When an O atom (bonded to 2 In and 2 Zn; 3.76 Å from the defect) at an O vacancy (charge +2; the missing O was bonded to 2 In and 1 Zn; nearest metals In at 2.0 Å, In at 2.1 Å, Zn at 2.3 Å, Ga at 3.1 Å and Zn at 3.2 Å) in a-InGaZnO4 (low density, 5.24 g/cc) is calculated with HSE06 on r²SCAN geometries (remark: such values missed their lab check; a learned potential made the glass; includes a lasting rearrangement of the glass), the ¹⁷O NMR quadrupolar coupling parameter C_Q is -2.34 MHz.